First-principles data

Calculations on monoclinic bismuth triborate (C2) with r2SCAN+rVV10 yield a D_calc of 5.17 g/cm^3, an E_compound − E_competing phases of 31 meV atom⁻¹ and a cohesive energy per atom of 6.15 eV per atom. In the lab, it shows a density of 4.8969 g/cm³ (single crystal).